monoclinic AlNbO4, Mn-on-Nb substitution (Mn(Nb)), 1 out of 6 by GGA-PBEsol (remark: doubtful: the cell isn't fully relaxed) → total spin moment per cell 2 Bohr magnetons, maximum site-projected spin moment 1.556 Bohr magnetons
Br2CdCl2Rb2 [I4/mmm, #139], neutral Rb vacancy (V(Rb)), calculated in a cell of 35 atoms by GGA-PBEsol → total spin moment per cell 0.998 Bohr magnetons, maximum site-projected spin moment 0.117 Bohr magnetons
AgS4YZr [Imma, #74], Bi-on-S substitution (Bi(S)) (next to 1 Ag, 2 Y and 1 Zr), 1 out of 16 by HSE06 hybrid DFT (remark: doubtful) → total spin moment per cell 1 Bohr magnetons, maximum site-projected spin moment 0.346 Bohr magnetons
CeNaSe2 [R-3m, #166], neutral Ce vacancy (V(Ce)), calculated in a cell of 28 atoms by BEEF-vdW → total spin moment per cell 2.999 Bohr magnetons, maximum site-projected spin moment 0.563 Bohr magnetons
cubic BaO3Sn [Pm-3m, #221], Lu-on-Sn substitution (Lu(Sn)), 1 out of 8 by r²SCAN+rVV10 (remark: doubtful) → total spin moment per cell 0.323 Bohr magnetons, maximum site-projected spin moment 0.026 Bohr magnetons
AlO3Y [Pnma, #62], Fe-on-Al substitution (Fe(Al)), 1 out of 8 by r2SCAN meta-GGA (remark: doubtful: two programs disagree under PBEsol) → total spin moment per cell 5 Bohr magnetons, maximum site-projected spin moment 4.030 Bohr magnetons
Cu2S4SiZn [Pmn2_1, #31], Cr-on-Zn substitution (Cr(Zn)), 1 out of 4 by r2SCAN meta-GGA → total spin moment per cell 4 Bohr magnetons, maximum site-projected spin moment 3.485 Bohr magnetons
MgPSe3, Si-on-P substitution (Si(P)) in a sheet, doped with 12.5% silicon by HSE03 (remark: doubtful) → total spin moment per cell 1 Bohr magnetons
Al6C3N2 [R-3m, #166], Ir-on-Al substitution (Ir(Al)) (next to 1 N), 1 out of 24 by TM (remark: doubtful: the moment doesn't fit the electron count, so bands are partly filled on this k-mesh) → total spin moment per cell 0.904 Bohr magnetons, maximum site-projected spin moment 0.355 Bohr magnetons
AgBGeO4 [I-4, #82], neutral B vacancy (V(B)), calculated in a cell of 28 atoms by r2SCAN meta-GGA (remark: doubtful: the moment doesn't fit the electron count, so bands are partly filled on this k-mesh) → total spin moment per cell 1.222 Bohr magnetons, maximum site-projected spin moment 0.155 Bohr magnetons
high-temperature hexagonal Al2BaO4, Fe-on-Al substitution (Fe(Al)), doped with 25% iron by r2SCAN meta-GGA → total spin moment per cell 5 Bohr magnetons, maximum site-projected spin moment 3.991 Bohr magnetons
Cr5KS8 [C2/m, #12], neutral S vacancy (V(S)) (site 2 of 4), calculated in a cell of 28 atoms by r²SCAN+rVV10 (remark: not the ground state) → total spin moment per cell 30 Bohr magnetons, maximum site-projected spin moment 2.933 Bohr magnetons
In8IrO8 [I4/mmm, #139], neutral Ir on the In site (Ir(In)) (site 1 of 2), calculated in a cell of 34 atoms by HSE06 hybrid DFT → total spin moment per cell 0.000 Bohr magnetons, maximum site-projected spin moment 0.000 Bohr magnetons
IrSF [R3m], I substituting for S, 1 in 16 by TASK → total spin moment per cell 0.994 Bohr magnetons, maximum site-projected spin moment 0.195 Bohr magnetons
AlGaN4Zn3 [Cc, #9], neutral Zn on the Ga site (Zn(Ga)), calculated in a cell of 36 atoms by DFT-LDA → total spin moment per cell 0.989 Bohr magnetons, maximum site-projected spin moment 0.316 Bohr magnetons
CaHK3O8P2 [C2/m, #12], Si-on-P substitution (Si(P)), 1 out of 8 by mBEEF → total spin moment per cell 1 Bohr magnetons, maximum site-projected spin moment 0.271 Bohr magnetons